1. Mg2ScPd2 (P-3m1), Ag substituting for Mg, 1 in 12: HSE06 substitution energy 0.50 eV
2. (11-20) NiAg2Al5 surface (R3m), t_film = 5.7 Å: r²SCAN (remark: doubtful: it includes the strain energy of another functional's geometry) surface energy 1.04 J/m2
3. (0001) Pt4B surface (R-3m), t_film = 10.5 Å: PBEsol calculated band gap 0.00 eV
4. Zr4GaC (P4/mcc): PBEsol density of states within about 0.4 eV of the Fermi level 0.905 states/eV per atom
5. Co3Ni (Pmmn): r2SCAN+rVV10 formation energy -0.04 eV/atom
6. (100) AuSn5Sb4 surface (I4/mmm), t_film = 8.5 Å: PBEsol calculated band gap 0.00 eV
7. Y2InP (R-3m), neutral Y on the In site (YIn), 28-atom supercell, elemental reference states: HSE06 (remark: doubtful: it includes the strain energy of another functional's geometry) formation energy 1.93 eV
8. Sr4Mg3, thin film exposing the (110) face, thickness ≈ 9 Å, Al substituted for the outermost Mg: LDA work function 1.74 eV
9. (001) Al2Ge2O7 surface (C2/c), t_film = 4.6 Å: LDA ionization potential 6.84 eV
10. InS, In-site Ga (GaIn) in a sheet, 1 in every 18 substituted: HSE12s calculated widest gap near the Fermi level 2.581 eV, calculated gap between filled and empty levels 2.581 eV
11. (10-10) PdFeTe2 surface (P-3m1), t_film = 10.3 Å: r2SCAN+rVV10 work function 4.97 eV
12. Cs4RbCuSb2 (R-3m): r²SCAN electron effective mass 0.23 m_e